We ran PET-OMat-S (machine-learned potential) on BaAg2Ga (R-3m) and found that its ΔEf is -0.3 eV per atom.
We ran LDA on Li₂IrOsO₆ (No. 148) (remark: doubtful: it includes the strain energy of another functional's geometry) and found that its ΔEf is -1.7 eV per atom.
We ran RPBE on Cr₃FeSi₄ (No. 146) (remark: doubtful: it includes the strain energy of another functional's geometry) and found that its ΔEf is -0.3 eV per atom.
We ran PBEsol on MnCoPtPd (No. 25) (remark: doubtful: it includes the strain energy of another functional's geometry) and found that its ΔEf is -0.1 eV per atom.